Simulation summary

Q: What does DFT-HSE06 give for tetragonal InPd₆Ti [P4/mmm] (remark: doubtful: it includes the strain energy of another functional's geometry)?
A: The energy of formation is -0.74 eV per atom.

Task: estimate the PET-OMat-S (machine-learned potential) result for tetragonal AlZnBa₄ [P4/mmm].
Answer: volume 44.3 Å³ per atom

Task: estimate the DFT-PBEsol result for trigonal CdLiKO₂ [P3m1] (remark: doubtful).
Answer: mean electronic relative permittivity 4.134, mean lattice thermal conductivity at 300 K 3.314 W/(m K), lattice thermal conductivity across the c axis at 300 K 3.755 W/(m K), lattice thermal conductivity along the c axis at 300 K 2.432 W/(m K), mean lattice thermal conductivity at 300 K with a single isotope of each element 3.338 W/(m K) and long-wavelength refractive index (mean over directions) 2.033

Task: estimate the DFT-r2SCAN result for tetragonal MoSiSb [P4/nmm].
Answer: density of states within about 0.2 eV of the Fermi level 0.609 states/eV per atom, Drude plasma energy (mean over directions) 3.640 eV, Drude plasma energy (in the basal plane) 4.015 eV, Drude plasma energy (along c) 2.741 eV, resistivity times mean free path, ρλ (mean over directions) 14.96 10⁻¹⁶ Ω m² and resistivity times mean free path, ρλ (in the basal plane) 12.46 10⁻¹⁶ Ω m²

Q: What does rVV10 give for monoclinic TiSn₂Se₄Te₂ [C2/m] (at 1.5 GPa)?
A: The density of states within about 0.2 eV of the Fermi level is 0.396 states/eV per atom.

Task: estimate the MACE-MPA-0 (machine-learned potential) result for monoclinic SnNaH [P2₁/m].
Answer: volume 21.5 Å³ per atom

Q: What does DFT-HSE06 give for trigonal Co₂YCaGe₂ [P3̄m1]?
A: The bulk modulus is 86 GPa.

Task: estimate the DFT (LDA) result for GeO [Imm2] (remark: without LO-TO splitting).
Answer: top optical phonon 623 cm⁻¹